Calculations on HfI4 adsorbed on a full inhibitor layer of bis(dimethylamino)dimethylsilane (bound by SiMe2(NMe2)2 + H* → SiC4H12N* + C2H7N; 1.7 per nm²), less one molecule per cell, on a-HfO<sub>2</sub> with a surface OH coverage of 6.7 per nm² (cell footprint 1.19 nm², gas pressure set to 10 Pa) with transition-state theory on optB88-vdW//r2SCAN+rVV10 (remark: not checked against measurements; one patch of a glass that a learned potential made; with estimated vibrations) yield a lg θ<sub>eq</sub> for molecular adsorption at 250 °C, with no reactions considered of -1.5.